When BeS4Te2Zn5 in R3, rhombohedral is calculated with r²SCAN0, the computed band gap is 3.19 eV. We ran DFT-LDA on AlCr4PdS8 in F-43m, cubic (parallel spins) and found that its computed band gap is 0.00 eV. We ran DFT (PBEsol) on Co4PtTi in F-43m, cubic ((111)-plane biaxial strain: -1.5%) and found that its computed band gap is 0.00 eV. When CrO6SbSr2 in C2/m, monoclinic (parallel spins) is calculated with DFT (PBEsol), the computed band gap is 0.40 eV. When Fe7InN2 in Fm-3m, cubic ((001)-plane biaxial strain: -0.75%) is calculated with HISS, the computed band gap is 0.00 eV. We ran HSE12 on AlIrLiNb in F-43m, cubic and found that its computed band gap is 0.88 eV. When TaV3B4 in Cm (Cm order) is calculated with DFT (PBEsol), the computed band gap is 0.00 eV. When AuTe2Y in P-3m1, trigonal is calculated with SCAN (remark: doubtful: the gap is so narrow that the bands may be crossed or inverted), the computed band gap is 0.04 eV. When Cu2Ru in P-3m1, trigonal (fixed NiCu2 cell) is calculated with DFT (PBEsol), the computed band gap is 0.00 eV. When MoRu2Si3Zr3 in Amm2, orthorhombic (under uniaxial strain of -1.5% in the [001] direction, other dimensions fixed) is calculated with SCAN, the computed band gap is 0.00 eV. When CoIr5Ta2 in Amm2, orthorhombic ((001)-plane biaxial strain: -1%) is calculated with r²SCAN-L, the computed band gap is 0.00 eV. When InGaB2As4 in P1 (+0.75% biaxial strain in the (001) plane) is calculated with evGW0@r²SCAN, the computed band gap is 0.54 eV. When AgEu in Pnma, orthorhombic is calculated with HSE06 hybrid DFT, the computed band gap is 0.00 eV. In experiments on SSeTa (1T, P-3m1), the band gap is 0 eV (a metal, no gap). We ran mBEEF on SSeTa in R3m, rhombohedral (R3m ordering, 40% unlike pairs) and found that its computed band gap is 0.00 eV. When BiO6PtTl in P312, trigonal is calculated with LAK, the computed band gap is 0.00 eV. We ran DFT (PBEsol) on In2MgN4Si in I-42m, tetragonal ((001) plane strained biaxially by +2.4%, remaining dimensions unchanged) and found that its computed band gap is 1.00 eV. As measured, unstrained CSi (6H, P63mc) has a band gap of 2.9 eV. We ran optB86b-vdW on 36H-CSi ((0001)-plane biaxial strain: +0.5%) and found that its computed band gap is 1.87 eV. When Hg3Se4Te2Zn3 in P3m1, trigonal ((0001) plane strained biaxially by +3%, remaining dimensions unchanged) is calculated with r²SCAN+D3(BJ), the computed band gap is 0.00 eV. We ran HSE12 on CsNaPdSi2 in P-6m2, hexagonal and found that its computed band gap is 1.03 eV. We ran HSE06 hybrid DFT on CuNiSn in I4mm, tetragonal (at 8 GPa) and found that its computed band gap is 0.00 eV. When Cl2FI in P-1, triclinic is calculated with r²SCAN+D3(BJ), the computed band gap is 2.00 eV. When Ir4MoNi2W5 in Cm, monoclinic ((001)-plane biaxial strain: +1.2%) is calculated with HSE06 hybrid DFT, the computed band gap is 0.00 eV. We ran HSE06 hybrid DFT on Ag2Pd5Sb in I4/mmm, tetragonal and found that its computed band gap is 0.00 eV. We ran DD-r²SCANH on CdMgSe2 in Amm2, orthorhombic ((100)-plane biaxial strain: -0.5%) and found that its computed band gap is 2.92 eV. We ran WC on BaAgN in C2/c and found that its computed band gap is 0.40 eV. We ran GLLB-SC on As5Ga6P in C2, monoclinic ([100] axis strained uniaxially by +3%) and found that its computed band gap is 0.94 eV. When C22H18N4O6S2 in P21/c (+1% uniaxial strain along [100]) is calculated with HSE06+D3, the computed band gap is 2.11 eV. We ran HSE06 hybrid DFT on AlPd6Ta in P4/mmm, tetragonal (under uniaxial strain of +2% in the [001] direction, other dimensions fixed) and found that its computed band gap is 0.00 eV. We ran B3PW91 on CdGa4S7 in C2/c and found that its computed band gap is 2.41 eV. When Al2PdPt3Y2 in P3m1, trigonal ([0001] axis strained uniaxially by -1.5%) is calculated with HSE06 hybrid DFT, the computed band gap is 0.00 eV. We ran HSE06 hybrid DFT on Bi2NiRuZr2 in I-42d, tetragonal and found that its computed band gap is 0.71 eV. When CMoNTi in R3m, rhombohedral (fixed TiZrCN cell) is calculated with HSE06 hybrid DFT, the computed band gap is 0.00 eV.